First-principles data

Within r²SCAN, an O vacancy near the interface of SiO2 on Si(001) (0.0 Å into the Si from interface 1, total charge 0, reaction: Si-Si + H2O → Si-OH + H-Si) (remark: one path at one site in one model; may include a change elsewhere in the stack; an end point may not be fully relaxed; only H's modes are counted, with one too many at the saddle; not checked against measurements) is found to have a zero-point correction to the forward barrier (with hydrogen) of -0.114 eV, a zero-point correction to the forward barrier (with deuterium) of -0.081 eV, a zero-point correction to the reverse barrier (with hydrogen) of -0.023 eV, a zero-point correction to the reverse barrier (with deuterium) of -0.016 eV, a zero-point correction to the reaction energy (with hydrogen) of -0.092 eV and a zero-point correction to the reaction energy (with deuterium) of -0.065 eV.

an oxygen vacancy near the a-Al$_2$O$_3$/β-Ga$_2$O$_3$($\bar{2}$01) interface (5.0 Å into the amorphous Al2O3 from interface 1, total charge 0, reaction: the O vacancy + H2 → 2 H on its cations) was studied in r²SCAN (remark: one path at one site in one model; more than one step, with one saddle converged; only H's modes are counted, with one too many at the saddle; not checked against measurements), where its zero-point correction to the forward barrier (with hydrogen) equals -0.002 eV, its zero-point correction to the forward barrier (with deuterium) equals -0.001 eV, its zero-point correction to the reverse barrier (with hydrogen) equals -0.071 eV, its zero-point correction to the reverse barrier (with deuterium) equals -0.050 eV, its zero-point correction to the reaction energy (with hydrogen) equals 0.069 eV and its zero-point correction to the reaction energy (with deuterium) equals 0.049 eV.

Within r²SCAN, an O vacancy near the interface of amorphous SiO2 on amorphous InGaZnO4 (1.3 Å into the amorphous InGaZnO4 from interface 1, total charge +1, reaction: H in the O vacancy → the vacancy + H on a nearby anion) (remark: one path at one site in one model; the products have a lower arrangement; only H's modes are counted; not checked against measurements) is found to have a zero-point correction to the forward barrier (with hydrogen) of -0.069 eV, a zero-point correction to the forward barrier (with deuterium) of -0.049 eV, a zero-point correction to the reverse barrier (with hydrogen) of -0.171 eV, a zero-point correction to the reverse barrier (with deuterium) of -0.121 eV, a zero-point correction to the reaction energy (with hydrogen) of 0.101 eV and a zero-point correction to the reaction energy (with deuterium) of 0.072 eV.

Within r²SCAN, an N dangling bond (backed by two Si) near the interface of Si3N4 on Si(001) (1.6 Å into the amorphous Si3N4 from interface 1, total charge 0, reaction: N• + H2 → N-H + H) (remark: one path at one site in one model; the bonds that change differ from those named; only H's modes are counted; not checked against measurements) is found to have a zero-point correction to the forward barrier (with hydrogen) of -0.134 eV, a zero-point correction to the forward barrier (with deuterium) of -0.095 eV, a zero-point correction to the reverse barrier (with hydrogen) of -0.099 eV, a zero-point correction to the reverse barrier (with deuterium) of -0.070 eV, a zero-point correction to the reaction energy (with hydrogen) of -0.035 eV and a zero-point correction to the reaction energy (with deuterium) of -0.025 eV.

Ge_2Si≡Ge• near SiO$_2$ on relaxed Si$_{0.25}$Ge$_{0.75}$(001) (0.5 Å into the Si0.25Ge0.75 from interface 2, total charge 0, reaction: Ge-H → bare Ge + H in a nearby bond) was studied in r²SCAN (remark: one path at one site in one model; the products have a lower arrangement; only H's modes are counted; the same calculation in HSE06 missed its lab check), where its zero-point correction to the forward barrier (with hydrogen) equals -0.056 eV, its zero-point correction to the forward barrier (with deuterium) equals -0.040 eV, its zero-point correction to the reverse barrier (with hydrogen) equals -0.072 eV, its zero-point correction to the reverse barrier (with deuterium) equals -0.051 eV, its zero-point correction to the reaction energy (with hydrogen) equals 0.016 eV and its zero-point correction to the reaction energy (with deuterium) equals 0.011 eV.

Within r²SCAN, a Sb_2O≡Ga• centre near the interface of Al$_2$O$_3$ on Ga-terminated GaSb(001) (0.2 Å into the GaSb from interface 1, the upper cation-terminated (001) face of GaSb against Al2O3, total charge 0, reaction: Ga• + H2 → Ga-H + H) (remark: one path at one site in one model; the released atom ends up bonded, not free; the products have a lower arrangement; only H's modes are counted; not checked against measurements) is found to have a zero-point correction to the forward barrier (with hydrogen) of -0.089 eV, a zero-point correction to the forward barrier (with deuterium) of -0.063 eV, a zero-point correction to the reverse barrier (with hydrogen) of -0.072 eV, a zero-point correction to the reverse barrier (with deuterium) of -0.051 eV, a zero-point correction to the reaction energy (with hydrogen) of -0.017 eV and a zero-point correction to the reaction energy (with deuterium) of -0.012 eV.

Within r²SCAN, an interface-adjacent O vacancy for o-Hf$_{0.5}$Zr$_{0.5}$O$_2$(100) on a-SiO$_2$ (1.8 Å into the amorphous SiO2 from interface 1, total charge 0, reaction: Si-Si + H2 → Si-H + H-Si) (remark: one path at one site in one model; the products have a lower arrangement; only H's modes are counted; not checked against measurements) is found to have a zero-point correction to the forward barrier (with hydrogen) of 0.015 eV, a zero-point correction to the forward barrier (with deuterium) of 0.011 eV, a zero-point correction to the reverse barrier (with hydrogen) of -0.115 eV, a zero-point correction to the reverse barrier (with deuterium) of -0.081 eV, a zero-point correction to the reaction energy (with hydrogen) of 0.130 eV and a zero-point correction to the reaction energy (with deuterium) of 0.092 eV.

Within r²SCAN, a Si dangling bond (backed by two Si and one Ge, a model of the Pb1 centre) near the interface of SiO$_2$/Si$_{0.75}$Ge$_{0.25}$(001) strained to Si (1.0 Å into the Si0.75Ge0.25 from interface 1, total charge 0, reaction: Si-H + H′2 → Si-H′ + HH′) (remark: one path at one site in one model; only H's modes are counted; the same calculation in HSE06 missed its lab check) is found to have a zero-point correction to the forward barrier (with hydrogen) of -0.019 eV, a zero-point correction to the forward barrier (with deuterium) of -0.014 eV, a zero-point correction to the reverse barrier (with hydrogen) of 0.023 eV, a zero-point correction to the reverse barrier (with deuterium) of 0.016 eV, a zero-point correction to the reaction energy (with hydrogen) of -0.042 eV and a zero-point correction to the reaction energy (with deuterium) of -0.030 eV.

Within r²SCAN, a silicon dangling bond back-bonded to three silicon atoms near the interface of Al$_2$O$_3$ with Si(001) (0.9 Å into the Si from interface 1, the upper (001) face of Si against Al2O3, total charge 0, reaction: Si-H + H′2 → Si-H′ + HH′) (remark: one path at one site in one model; more than one step, with one saddle converged; only H's modes are counted; the same calculation in HSE06 missed its lab check) is found to have a zero-point correction to the forward barrier (with hydrogen) of -0.061 eV, a zero-point correction to the forward barrier (with deuterium) of -0.043 eV, a zero-point correction to the reverse barrier (with hydrogen) of -0.060 eV, a zero-point correction to the reverse barrier (with deuterium) of -0.043 eV, a zero-point correction to the reaction energy (with hydrogen) of 0.000 eV and a zero-point correction to the reaction energy (with deuterium) of 0.000 eV.

a regular Ge-Ge bond near the interface of nitrided GeO2 on Ge(001) (1.1 Å into the Ge from interface 2, total charge +1, reaction: Ge-H-Ge → Ge-Ge + H on a nearby anion) was studied in r²SCAN (remark: one path at one site in one model; the products have a lower arrangement; only H's modes are counted; not checked against measurements), where its zero-point correction to the forward barrier (with hydrogen) equals -0.045 eV, its zero-point correction to the forward barrier (with deuterium) equals -0.032 eV, its zero-point correction to the reverse barrier (with hydrogen) equals -0.146 eV, its zero-point correction to the reverse barrier (with deuterium) equals -0.103 eV, its zero-point correction to the reaction energy (with hydrogen) equals 0.101 eV and its zero-point correction to the reaction energy (with deuterium) equals 0.071 eV.

an O vacancy near the interface of amorphous Al2O3 on amorphous In3GaZn2O8 (5.1 Å into the amorphous Al2O3 from interface 2, total charge +1, reaction: H in the O vacancy → the vacancy + H on a nearby anion) was studied in r²SCAN (remark: one path at one site in one model; only H's modes are counted; not checked against measurements), where its zero-point correction to the forward barrier (with hydrogen) equals -0.068 eV, its zero-point correction to the forward barrier (with deuterium) equals -0.048 eV, its zero-point correction to the reverse barrier (with hydrogen) equals -0.169 eV, its zero-point correction to the reverse barrier (with deuterium) equals -0.120 eV, its zero-point correction to the reaction energy (with hydrogen) equals 0.101 eV and its zero-point correction to the reaction energy (with deuterium) equals 0.072 eV.

a regular Al-O bond near the interface of Al2O3 on Al0.25Ga0.75N(0001) (1.6 Å into the amorphous Al2O3 from interface 1, the Ga face, (0001), of Al0.25Ga0.75N against Al2O3, total charge 0, reaction: among the atoms of Al-O + H2O, a step that breaks Ga-O, O-Al, O-Al, Al-O and O-H and forms Ga-O, Al-O, O-H, O-Al, Al-O, Al-O and Al-O) was studied in r²SCAN (remark: one path at one site in one model; a more direct path may be much lower; more than one step, with one saddle converged; only H's modes are counted, with one too many at the saddle; not checked against measurements), where its zero-point correction to the forward barrier (with hydrogen) equals -0.063 eV, its zero-point correction to the forward barrier (with deuterium) equals -0.044 eV, its zero-point correction to the reverse barrier (with hydrogen) equals -0.039 eV, its zero-point correction to the reverse barrier (with deuterium) equals -0.027 eV, its zero-point correction to the reaction energy (with hydrogen) equals -0.024 eV and its zero-point correction to the reaction energy (with deuterium) equals -0.017 eV.

an N vacancy near the interface of h-BN on monolayer MoS2 (1.8 Å into the h-BN from interface 1, total charge +1, reaction: the N vacancy + H2 → 2 H on its cations) was studied in r2SCAN+rVV10 (remark: one path at one site in one model; may include a change elsewhere in the stack; only H's modes are counted; not checked against measurements), where its zero-point correction to the forward barrier (with hydrogen) equals 0.050 eV, its zero-point correction to the forward barrier (with deuterium) equals 0.035 eV, its zero-point correction to the reverse barrier (with hydrogen) equals -0.058 eV, its zero-point correction to the reverse barrier (with deuterium) equals -0.041 eV, its zero-point correction to the reaction energy (with hydrogen) equals 0.108 eV and its zero-point correction to the reaction energy (with deuterium) equals 0.076 eV.

a near-interface Si dangling bond with two Si and one Ge back-bonds in the HfO$_2$/SiO$_2$/Si-strained Si$_{0.5}$Ge$_{0.5}$(001) stack (0.6 Å into the Si0.5Ge0.5 from interface 4, the lower (001) face of Si0.5Ge0.5 against SiO2, total charge 0, reaction: Si• + H2 → Si-H + H) was studied in r²SCAN (remark: one path at one site in one model; the released atom ends up bonded, not free; the products have a lower arrangement; only H's modes are counted; the same calculation in HSE06 missed its lab check), where its zero-point correction to the forward barrier (with hydrogen) equals -0.154 eV, its zero-point correction to the forward barrier (with deuterium) equals -0.109 eV, its zero-point correction to the reverse barrier (with hydrogen) equals -0.163 eV, its zero-point correction to the reverse barrier (with deuterium) equals -0.115 eV, its zero-point correction to the reaction energy (with hydrogen) equals 0.008 eV and its zero-point correction to the reaction energy (with deuterium) equals 0.006 eV.

a C dangling bond (backed by three C, a C on a Si site of the top layer) near the interface of SiO2 on the polar faces of 4H-SiC (model 4) (0.9 Å into the 4H-SiC from interface 1, the Si face, (0001), of 4H-SiC against SiO2, total charge 0, reaction: C-H → bare C + H in a nearby bond) was studied in r²SCAN (remark: one path at one site in one model; the products have a lower arrangement; only H's modes are counted; the same calculation in HSE06 missed its lab check), where its zero-point correction to the forward barrier (with hydrogen) equals -0.116 eV, its zero-point correction to the forward barrier (with deuterium) equals -0.082 eV, its zero-point correction to the reverse barrier (with hydrogen) equals -0.049 eV, its zero-point correction to the reverse barrier (with deuterium) equals -0.035 eV, its zero-point correction to the reaction energy (with hydrogen) equals -0.067 eV and its zero-point correction to the reaction energy (with deuterium) equals -0.047 eV.

Within r²SCAN, an N vacancy near the interface of Si3N4 on the polar faces of Al0.25Ga0.75N (1.2 Å into the amorphous Si3N4 from interface 1, the metal face, (0001), of Al0.25Ga0.75N against Si3N4, total charge +1, reaction: the N vacancy + H2 → 2 H on its cations) (remark: one path at one site in one model; only H's modes are counted; not checked against measurements) is found to have a zero-point correction to the forward barrier (with hydrogen) of -0.040 eV, a zero-point correction to the forward barrier (with deuterium) of -0.028 eV, a zero-point correction to the reverse barrier (with hydrogen) of -0.089 eV, a zero-point correction to the reverse barrier (with deuterium) of -0.063 eV, a zero-point correction to the reaction energy (with hydrogen) of 0.049 eV and a zero-point correction to the reaction energy (with deuterium) of 0.035 eV.

an O vacancy near the interfaces of HfO$_2$ over SiO$_2$ on Si(001) (2.1 Å into the amorphous SiO2 from interface 3, the second interface of SiO2 with HfO2, total charge 0, reaction: Si-Si + H2 → Si-H + H-Si) was studied in r²SCAN (remark: one path at one site in one model; only H's modes are counted; not checked against measurements), where its zero-point correction to the forward barrier (with hydrogen) equals 0.010 eV, its zero-point correction to the forward barrier (with deuterium) equals 0.007 eV, its zero-point correction to the reverse barrier (with hydrogen) equals -0.106 eV, its zero-point correction to the reverse barrier (with deuterium) equals -0.075 eV, its zero-point correction to the reaction energy (with hydrogen) equals 0.117 eV and its zero-point correction to the reaction energy (with deuterium) equals 0.083 eV.

the AsGaIn≡As• defect near the interface of Al$_2$O$_3$ on As-ended In$_{0.5}$Ga$_{0.5}$As(001) (1.4 Å into the In0.5Ga0.5As from interface 2, the lower As-terminated (001) face of In0.5Ga0.5As against Al2O3, total charge 0, reaction: among the atoms of As• + H2O, a step that breaks O-H and forms As-H) was studied in r²SCAN (remark: one path at one site in one model; a more direct path may be much lower; the reactants have a lower arrangement; only H's modes are counted; not checked against measurements), where its zero-point correction to the forward barrier (with hydrogen) equals -0.161 eV, its zero-point correction to the forward barrier (with deuterium) equals -0.114 eV, its zero-point correction to the reverse barrier (with hydrogen) equals -0.075 eV, its zero-point correction to the reverse barrier (with deuterium) equals -0.053 eV, its zero-point correction to the reaction energy (with hydrogen) equals -0.086 eV and its zero-point correction to the reaction energy (with deuterium) equals -0.061 eV.

an In dangling bond (backed by two P and one O) near the interface of Al2O3 on In-terminated InP(001) (0.4 Å into the InP from interface 2, the lower cation-terminated (001) face of InP against Al2O3, total charge 0, reaction: among the atoms of In• + HF, a step that breaks In-O, In-O, Al-O and O-H and forms In-O, In-O, In-O and O-H) was studied in r²SCAN (remark: one path at one site in one model; a more direct path may be much lower; the start was held apart, and is no minimum; only H's modes are counted, with one too many at the saddle; not checked against measurements), where its zero-point correction to the forward barrier (with hydrogen) equals -0.227 eV, its zero-point correction to the forward barrier (with deuterium) equals -0.161 eV, its zero-point correction to the reverse barrier (with hydrogen) equals -0.226 eV, its zero-point correction to the reverse barrier (with deuterium) equals -0.160 eV, its zero-point correction to the reaction energy (with hydrogen) equals -0.001 eV and its zero-point correction to the reaction energy (with deuterium) equals -0.001 eV.

normal O site near the interface of an amorphous HfO$_2$ film on amorphous In$_2$O$_3$ (1.6 Å into the amorphous In2O3 from interface 2, total charge +1, reaction: O-H → H on another O, sought towards the channel's middle) was studied in r²SCAN (remark: one path at one site in one model; the reactants have a lower arrangement; only H's modes are counted; not checked against measurements), where its zero-point correction to the forward barrier (with hydrogen) equals -0.146 eV, its zero-point correction to the forward barrier (with deuterium) equals -0.103 eV, its zero-point correction to the reverse barrier (with hydrogen) equals -0.121 eV, its zero-point correction to the reverse barrier (with deuterium) equals -0.086 eV, its zero-point correction to the reaction energy (with hydrogen) equals -0.024 eV and its zero-point correction to the reaction energy (with deuterium) equals -0.017 eV.

normal Al-O bond near the interface of a-Al$_2$O$_3$ on a-InGaZnO$_4$ (0.3 Å into the amorphous InGaZnO4 from interface 1, total charge 0, reaction: among the atoms of Al-O + H2, a step that breaks In-O, Zn-O, Zn-O and H-H and forms Zn-O, Zn-H, Zn-O and O-H) was studied in r²SCAN (remark: one path at one site in one model; a more direct path may be much lower; only H's modes are counted; not checked against measurements), where its zero-point correction to the forward barrier (with hydrogen) equals -0.032 eV, its zero-point correction to the forward barrier (with deuterium) equals -0.023 eV, its zero-point correction to the reverse barrier (with hydrogen) equals -0.113 eV, its zero-point correction to the reverse barrier (with deuterium) equals -0.080 eV, its zero-point correction to the reaction energy (with hydrogen) equals 0.081 eV and its zero-point correction to the reaction energy (with deuterium) equals 0.057 eV.

normal O site near the interface of an amorphous HfO$_2$ film on amorphous InGaZnO$_4$ (2.8 Å into the amorphous InGaZnO4 from interface 2, total charge +1, reaction: O-H → H on another O, sought towards the channel's middle) was studied in r²SCAN (remark: one path at one site in one model; only H's modes are counted; not checked against measurements), where its zero-point correction to the forward barrier (with hydrogen) equals -0.138 eV, its zero-point correction to the forward barrier (with deuterium) equals -0.097 eV, its zero-point correction to the reverse barrier (with hydrogen) equals -0.137 eV, its zero-point correction to the reverse barrier (with deuterium) equals -0.097 eV, its zero-point correction to the reaction energy (with hydrogen) equals -0.001 eV and its zero-point correction to the reaction energy (with deuterium) equals 0.000 eV.

O vacancy in the vicinity of the a-Al$_2$O$_3$/a-HfO$_2$ interface (0.1 Å into the amorphous Al2O3 from interface 1, total charge +2, reaction: H in the O vacancy + H on a nearby anion → the vacancy + H2) was studied in r²SCAN (remark: one path at one site in one model; only H's modes are counted; not checked against measurements), where its zero-point correction to the forward barrier (with hydrogen) equals -0.137 eV, its zero-point correction to the forward barrier (with deuterium) equals -0.097 eV, its zero-point correction to the reverse barrier (with hydrogen) equals -0.020 eV, its zero-point correction to the reverse barrier (with deuterium) equals -0.014 eV, its zero-point correction to the reaction energy (with hydrogen) equals -0.117 eV and its zero-point correction to the reaction energy (with deuterium) equals -0.083 eV.

Within r²SCAN, a regular Ga-O bond near the interface of amorphous HfO2 on amorphous InGaZn4O7 (2.1 Å into the amorphous InGaZn4O7 from interface 1, total charge 0, reaction: Ga-O + H2 → Ga-H + H-O) (remark: one path at one site in one model; the products have a lower arrangement; only H's modes are counted; not checked against measurements) is found to have a zero-point correction to the forward barrier (with hydrogen) of -0.062 eV, a zero-point correction to the forward barrier (with deuterium) of -0.044 eV, a zero-point correction to the reverse barrier (with hydrogen) of -0.115 eV, a zero-point correction to the reverse barrier (with deuterium) of -0.081 eV, a zero-point correction to the reaction energy (with hydrogen) of 0.053 eV and a zero-point correction to the reaction energy (with deuterium) of 0.037 eV.